DFT results

* Si: silicon with 1 Al and 1 F added, in charge state +1, structure 80a440: PBEsol energy from the start 0.35 eV